BaZnGa (Cmce, #64); r²SCAN; zz component of the Ba electric-field-gradient tensor in its principal axis system: -11.2 ×10²¹ V/m²; Ba quadrupolar asymmetry parameter η$_Q$: 0.14; size of the Ba NMR quadrupolar coupling C$_Q$: 63.7 MHz; highest Ba NQR frequency: 32.0 MHz; zz component of the Zn electric-field-gradient tensor in its principal axis system: 4.68 ×10²¹ V/m²; Zn quadrupolar asymmetry parameter η$_Q$: 0.72
Tl$_3$La$_2$BiSe$_6$ (C2/m, #12); r²SCAN+rVV10; electron effective mass along [10$\bar{1}$]: 0.13 mₑ; m$_e$* (5° from [101]): 0.42 mₑ; electron effective mass m$_e$* along the b direction: 0.54 mₑ
KIBr (C2/m, #12); HSE06; computed bandgap: 2.82 eV
Zr$_2$Ni$_6$Cu (C2/m, #12); r²SCAN; bare intraband plasma frequency ħω_p: 3.16 eV; smallest principal Drude plasma energy ħω_p: 2.89 eV; lowest plasmon energy: 14.24 eV; plasmonic FOM (−Re ε/Im ε) at 633 nm: 0.33; solar absorptivity of the opaque material: 36 %; light transmittance τ$_v$ of a 10 nm layer: 22 %
CeFeF$_6$ (Fm$\bar{3}$m, #225); r²SCAN+U; magnetization: 0.46 T
Ac$_2$NBr$_3$ (Ibam, #72); r²SCAN+rVV10 shifted to the HSE06 gap; threshold energy for direct absorption of 1 per micrometer: 4.52 eV; computed blueshift of the absorption onset from the bandgap: 0.30 eV; threshold energy for direct absorption of 10 per micrometer: 4.88 eV; coefficient of direct absorption for 589 nm light: 0.00 per μm; ideal solar cell efficiency for a 0.5 μm thick absorber with direct absorption only: 0.0 %
Sr$_2$MnCrN$_4$ (Pmmn, #59); r²SCAN; electron effective mass for density of states calculations: 2.4 mₑ; effective DOS N$_c$ (T = 300 K): 9.3e+19 per cm³; energy separation to the next conduction band of the same spin: 0.18 eV; hole eff. mass: 1.7 mₑ; hole DOS effective mass: 2.9 mₑ; effective density of states in the valence band at room temperature: 1.3e+20 per cm³
CuAg$_2$In$_2$ (C2/c, #15); r²SCAN; Fermi-level density of states: 0.22 per eV per atom
CaCu9Ge4 (I4/mcm); r²SCAN; Ca 3d projected DOS at the Fermi level (states/eV per Ca atom): 0.27; Cu 3d projected DOS at the Fermi level (states/eV per Cu atom): 0.062; Ge 4s projected DOS at the Fermi level (states/eV per Ge atom): 0.027; Ge 4p projected DOS at the Fermi level (states/eV per Ge atom): 0.24
NOClF$_4$ (I4cm, #108); r²SCAN+rVV10; G-modulus: 7.6 GPa; modulus of elasticity in tension: 20.7 GPa; Poisson's coefficient ν: 0.37; ρ$_{calc}$: 2.46 g/cm3; bulk modulus: 23.5 GPa; universal anisotropy index (5G_V/G$_R$ + K$_V$/K$_R$ − 6): 1.0
C$_{11}$H$_{11}$N$_3$O$_2$ (P$\bar{1}$, #2); HSE06; computed E$_g$ (direct): 1.93 eV; computed band gap with SOC: 1.84 eV
YPt$_3$Si (I4mm, #107); r²SCAN; elastic stiffness C11: 234 GPa; elastic stiffness C12: 160 GPa; elastic stiffness C13: 136 GPa; elastic stiffness C33: 290 GPa; elastic stiffness C44: 65.7 GPa; elastic stiffness C66: 100 GPa
CaMg$_2$Au$_4$Zn (R$\bar{3}$m, #166); r²SCAN; bare intraband plasma frequency ħω_p: 5.71 eV; smallest principal Drude plasma energy ħω_p: 4.73 eV; plasmonic FOM (−Re ε/Im ε) at 633 nm: 0.74; solar absorptivity of the opaque material: 26 %; light transmittance τ$_v$ of a 10 nm layer: 24 %; hyperbolic bandwidth: 0.00 eV
C7H3CdNO4 (P21/c); r²SCAN+rVV10; mean atoms-in-molecules (AIM) basin volume for Cd: 15.2 Å3; mean atoms-in-molecules (AIM) basin volume for C: 8.3 Å3; mean atoms-in-molecules (AIM) basin volume for O: 15.6 Å3; mean atoms-in-molecules (AIM) basin volume for N: 13.9 Å3; mean atoms-in-molecules (AIM) basin volume for H: 5.5 Å3
AgCu(SeO$_4$)$_2$ (P$\bar{1}$, #2); r²SCAN; hole effective mass m$_h$* at 13° from [010]: 2.5 mₑ; effective mass of holes at 9° to the c-axis: 3.2 mₑ
Sr3LaCu4O8 (Pmc21); r²SCAN; elastic stiffness C11: 233 GPa; elastic stiffness C12: 78.5 GPa; elastic stiffness C13: 73.9 GPa; elastic stiffness C22: 158 GPa; elastic stiffness C23: 88.1 GPa; elastic stiffness C33: 162 GPa